DFT results

Formula, Space group, Functional, Remark, Formation energy [eV per atom], observed
GeBiSb3S7, "P3m1, no. 156", DFT (LDA), -, -0.36, -
VBiS4, "P-6m2, no. 187", DFT (PBEsol), doubtful: it includes the strain energy of another functional's geometry, -0.28, -
indium oxide, "R3m, no. 160", LAK, doubtful: it includes the strain energy of another functional's geometry, -1.93, "In2O3 (Ia-3): formation enthalpy = -934.5 kJ/mol, or -1.9371 eV/atom"
Cu2AgIn, F-43m, PET-OMat-S (machine-learned potential), -, 0.08, -
Y2RuLi, "Fm-3m, no. 225", DFT (PBEsol), -, -0.23, -
Ni6CoMn, "P4/mmm, no. 123", DFT (LDA), doubtful: it includes the strain energy of another functional's geometry, 0.00, -
Ga4Te2SeS, "P3m1, no. 156", PBE+D3(BJ), -, -0.43, -
Ga2Ag3Au3, "P-6m2, no. 187", PET-OMat-S (machine-learned potential), -, -0.07, -
K2ClBr, Cm, SevenNet-0+D3(BJ) (machine-learned potential), -, -2.08, -
SnZnO2, "P4mm, no. 99", PBE+D3(BJ), -, -1.15, -
VCuRbN2, "P-4m2, no. 115", vdW-DF-cx, -, -0.53, -
ordered In0.25Ga0.75N, "P3m1, no. 156", revPBE+D3(BJ), -, -0.34, -